DFT results

| Formula | Symmetry | Theory | ΔHf [eV per atom] |
|---|---|---|---|
| SnMg3STeSe2 | Cm, #8 | r²SCAN | -1.06 |